Computed values

* Pca21 Y:HfO₂ (12.5% Y on the cation sublattice, 3.12% compensating V_O on the O sublattice, dopants filling adjacent (001) cation planes in sequence), no applied stress, Hf₂₈Y₄O₆₂ supercell, polarity inversion in 32 f.u. via the lowest-energy unconstrained route found: DFT-LDA (remark: not checked against measurements; a more distorted form of the stress-free polar phase is lower) ΔE_sw (switching barrier) 15.4 meV per formula unit
* polar Pca2₁ HfO₂ containing Y on 6.25% of cation sites together with compensating O-site vacancies on 1.56% of O sites, (111) epitaxial film, 0% biaxial strain, alloy modeled by one Hf₃₀Y₂O₆₃ SQS, polarization reversal of 32 formula units along the lowest path found without constraints: r2SCAN+rVV10 (remark: not checked against measurements) ΔE_sw (switching barrier) 51.9 meV per formula unit
* polar Pca2₁ Hf₀.₅Zr₀.₅O₂ containing Sr on 3.12% of cation sites together with compensating O-site vacancies on 1.56% of O sites, biaxially strained (-1%) (001) film, single Zr₁₆Hf₁₅SrO₆₃ SQS, coherent polarization reversal through the tetragonal structure: GGA-PBEsol (remark: not checked against measurements) ΔE_sw (switching barrier) 53.1 meV per formula unit, energy of the switched state referenced to the as-built state, dopants staying on the same sites 29.1 meV per formula unit, spontaneous polarisation along c, taken as half the switched charge 51.9 μC/cm2
* polar orthorhombic (Pca21) ZrO2 with Mg on 3.12% of the cation sites and Mo on 3.12% of the cation sites, stress-free, one quasi-random Zr30MgMoO64 cell, lowest unconstrained path found for polarization reversal in 32 formula units: r2SCAN+rVV10 (remark: not checked against measurements) ΔE_sw (switching barrier) 21.3 meV per formula unit
* polar orthorhombic (Pca21) ZrO2 with Ga on 6.25% of the cation sites and compensating vacancies on 1.56% of the O sites, (001) film at +2% biaxial strain, one quasi-random Zr30Ga2O63 cell, lowest unconstrained path found for polarization reversal in 32 formula units: GGA-PBEsol (remark: not checked against measurements) ΔE_sw (switching barrier) 41.5 meV per formula unit
* polar Pca2₁ HfO₂ containing Gd on 6.25% of cation sites together with compensating O-site vacancies on 1.56% of O sites, (001) epitaxial film, +1% biaxial strain, alloy modeled by one Hf₃₀Gd₂O₆₃ SQS, polarization reversal of 32 formula units along the lowest path found without constraints: HSE06 on r2SCAN+rVV10 geometries (remark: not checked against measurements; the path passes a structure below both polar states) ΔE_sw (switching barrier) 15.9 meV per formula unit
* Ti-doped polar orthorhombic ZrO₂ (Pca2₁) with Ti on 12.5% of cation sites, biaxially strained (-2%) (111) film, single Zr₂₈Ti₄O₆₄ SQS, coherent polarization reversal through the tetragonal structure: DFT-LDA (remark: not checked against measurements; the tetragonal structure is distorted) ΔE_sw (switching barrier) 35.6 meV per formula unit, energy of the switched state referenced to the as-built state, dopants staying on the same sites -2.3 meV per formula unit, spontaneous polarisation along c, taken as half the switched charge 62.3 μC/cm2
* AlN in the wurtzite structure with 12.5% Mg and 12.5% Zr cation substitution and with doped and dopant-free cation planes alternating along c, zero stress, Al₃₆Mg₆Zr₆N₄₈ supercell, homogeneous polarization switching via the layered hexagonal phase: r²SCAN (remark: not checked against measurements) ΔE_sw (switching barrier) 162.8 meV per formula unit, energy of the switched state referenced to the as-built state, dopants staying on the same sites 0.0 meV per formula unit, spontaneous polarisation along c, taken as half the switched charge 122.7 μC/cm2